Cu4InSb (F-43m, No. 216), neutral In-on-Cu antisite, supercell of 24 atoms by HSE06 → calculated E_LUMO − E_HOMO 0.000 eV
K8Na3Tl13 (R-3m, No. 166), Cs-for-K substitution (12-fold site), site fraction 1/8 by HSE06 → near-Fermi-level density of states (DOS, window half-width ≈ 0.4 eV) 0.392 states/eV per atom
Zr2VFe3 (P63/mmc, No. 194) by r2SCAN (remark: doubtful) → formation energy -0.14 eV per atom
Ti3TaWC5 (R3m), neutral Ta-on-Ti antisite (site 3 of 3), 40-atom cell by HSE06 → near-Fermi-level density of states (DOS, window half-width ≈ 0.4 eV) 0.202 states/eV per atom
CaPt4Ga6 (P-6m2, No. 187), Ag-for-Pt substitution (10-fold site), site fraction 1/12 by r2SCAN+rVV10 → near-Fermi-level density of states (DOS, window half-width ≈ 0.4 eV) 0.335 states/eV per atom
BaIrSbO6 (P312), (11-20) surface, 8.0 Å film by HISS → maximum atom-resolved spin moment 0.637 μB
Al6C3N2 (R-3m, No. 166), Ir-for-Al substitution (next to 1 N), site fraction 1/24 by r2SCAN → energy of substitution 4.30 eV
As2SSe2 (R-3m, No. 166), neutral As-on-S antisite, 35-atom supercell, referenced to the pure elements by rev-vdW-DF2 → formation enthalpy 1.21 eV